DFT results

According to r²SCAN, Mg on BP(001) has an areal energy density of the interface of 0.481 J/m2.
According to r²SCAN+rVV10, hexagonal CdS(11-20) on HgI2(001) has an interfacial work of separation of 0.171 J/m2, a shortest interatomic distance across the interface of 3.50 Å and an interface dipole of 0.177 eV.
According to r²SCAN+rVV10 with HSE06 band edges, the NaF(100)/Sc2Si2O7(010) interface, lattice match 2 has a valence band step from Sc2Si2O7 to NaF of -1.85 eV and a conduction band step from Sc2Si2O7 to NaF of 0.602 eV.
According to r²SCAN+rVV10 with HSE06 band edges, a film of LuMg(110) on AlN(11-20) (remark: this method failed a lab check: a barrier's change between two metals on one substrate) has an n-SBH of 2.37 eV and a p-SBH of 3.28 eV.
According to r²SCAN+rVV10, Zr6CuSn2 in No. 189 has a modulus of rigidity (G) of 58 GPa and an E-modulus of 149 GPa.
According to r²SCAN+rVV10 with HSE06 band edges, Pt(001) on ZrO2-ended BaZrO3(001) (cubic perovskite structure) has an n-SBH of 2.41 eV.
According to r²SCAN+rVV10, P63/mmc RhTe(10-10) on F-43m BAs(110) (remark: this method failed a lab check: work of separation) has an interfacial work of separation of 1.12 J/m2.
At the r²SCAN+rVV10 level, NaCl(110) on LaOS(201) shows an interfacial work of separation of 0.648 J/m2, a shortest interatomic distance across the interface of 2.20 Å and an interface dipole of -0.0525 eV.